The (110) surface of LiF [Fm-3m] (4.3 Å film) was studied in r²SCAN, where its mean distance to the closest neighbouring atom equals 1.939 Å, its z_max − z_min of the slab's atomic positions equals 2.748 Å and its shortest interatomic distance d_min equals 1.908 Å.

scheelite-type PbWO4 (001) (11.9 Å slab) was studied in GGA-PBEsol, where its mean distance to the closest neighbouring atom equals 1.917 Å, its z_max − z_min of the slab's atomic positions equals 10.64 Å and its shortest interatomic distance d_min equals 1.760 Å.

Within GGA-PBE, N3 Nb1 Zr2 (10-10) [P-3m1] (11.1 Å slab) is found to have a mean distance to the closest neighbouring atom of 2.155 Å, a z_max − z_min of the slab's atomic positions of 9.838 Å and a shortest interatomic distance d_min of 1.964 Å.

Within GGA-PBE, La4 O9 Y2 (001) [C2/m] (8.8 Å slab) is found to have a mean distance to the closest neighbouring atom of 2.300 Å, a z_max − z_min of the slab's atomic positions of 7.494 Å and a shortest interatomic distance d_min of 2.205 Å.